Within PBEsol, TaVN2 (space group P31m) (remark: doubtful) is found to have an electronic density of states near the Fermi level (within about 0.4 eV) of 0.236 states/eV per atom.